First-principles data

Formula & Space group & Case & Method & Remark & Result \\
\hline
O(2×1)/Mo(110) with threefold-hollow adsorption at θ_O = 0.5 & - & C atom (bonded to H and 2 C) of intact adsorbed acetylacetone (enol), adsorbed at an areal density of 0.89/nm² & r2SCAN on r2SCAN+rVV10 geometries & at best metastable, as a reacted form is lower & Bader charge of C (ground state) 0.16 e; Bader charge of C (with the core hole, counting its charge) -1.25 e; adsorbate's gain of Bader electrons with the core hole (which overstates the charge transfer) 0.79 \\
the gas-phase dissociative ionization e⁻ + HOCH2CH2OH → CH2OH⁺ + CH2OH + 2 e⁻ & - & parent molecule: ethylene glycol & CCSD(T)//ωB97X-D3(BJ) & - & thermochemical threshold energy at 0 K 11.11 eV \\
Au & Fm3̄m & silicon replacing gold at the intrinsic stacking fault on the (111) plane, relative to the bulk site & RPBE on rescaled r2SCAN geometries (VASP) & not checked against measurements; a lower structure may be missing & site energy (1.2 Å from the fault's middle, in hexagonal stacking) -0.034 eV; site energy (3.6 Å from the fault's middle, in cubic stacking) -0.017 eV \\
gas-phase dissociative electron attachment e⁻ + GaBr3(PMe3) → GaBr2(PMe3) + Br⁻ & - & - & r2SCAN-D4//ωB97X-D3(BJ) & not checked against measurements & thermochemical threshold energy at 0 K 0.48 eV \\